DFT results

Calculations on interstitial C at the asymmetric 52.2° grain boundary (3 -4 0)/(2 -11 10) (Σ75) in fcc Rh (site ranked 45 of 141 from the most stable by a learned potential, 0.92 solute atoms per nm²) with DFT (r2SCAN) yield a shortest C-Rh distance of 1.97 Å, a Bader charge of the C solute of -0.58 e and a Voronoi volume of the C solute of 8.2 Å³.